(0001) slab in vacuum with 7 cation layers cleaved from bulk wurtzite AlN (space group P6_3mc), 2×2 cell, with 3 × (OH⁻ added on the positive face and H⁺ added on the negative face), doped with 1 Lu for Al per 33 Å² cell, dopants in the outermost cation layer at the polarization's negative face
functional: r²SCAN on r²SCAN+rVV10 geometries
remark: the same calculation in r2SCAN+rVV10 missed its lab check
segregation energy of Lu from the film's middle, negative if favorable: 0.116 eV per Lu